| crystal | space group | system | method | remark | result |
|---|---|---|---|---|---|
| Hf<sub>3</sub>SiO<sub>8</sub> | Immm, no. 71 | (100) plane strained biaxially by -1.5% | PET-OMat-S (machine-learned potential) | - | total energy per atom referenced to zero strain 6.214 meV atom⁻¹; average in-plane stress (tensile positive) -5.889 GPa |
| WReSe<sub>4</sub> | P-6m2, no. 187 | - | optB88-vdW | - | enthalpy of formation -0.29 eV atom⁻¹ |
| Ge<sub>8</sub>SSe<sub>7</sub> | Cm, no. 8 | (001) plane strained biaxially by +2.4%, remaining dimensions unchanged | rev-vdW-DF2 | - | electron band mass 0.27 mₑ |
| stannic sulfide | - | 2D sheet, +0.75% equibiaxial in-plane strain | PET-MAD-S 1.6 (machine-learned potential) | without LO-TO splitting | top zone-centre optical mode 362 cm^-1 |